Simulation summary

hydroxylated monoclinic HfO2(001), with 7.6 bridging OH per nm², P atom (bonded to 3 H, and to Hf of the surface) of intact adsorbed PH3, coverage 0.95 per nm² by HSE06 ΔSCF on r2SCAN+rVV10 geometries (remark: not checked against measurements) → core-level P 2p3/2 binding-energy shift (relative to P bonded to 3 H in gaseous PH3) -0.40 eV
Ir(111), with a quarter layer of O in fcc hollows (2×2), P atom (bonded to 3 Cl, and to Ir of the surface) of intact adsorbed PCl3, coverage 0.98 per nm² by RPBE ΔSCF on r2SCAN+rVV10 geometries (remark: not checked against measurements; at best metastable, as a reacted form is lower) → core-level P 2p3/2 binding-energy shift (relative to P bonded to 3 Cl in gaseous PCl3, after adding the adsorbate-free surface's work function) -1.94 eV